PBE gives a sheet of BiSbTe3 an electron affinity of 4.4 eV. PBEsol gives W4VN5 (space group I4/m) (at 3 GPa) a change in volume of -0.851 %.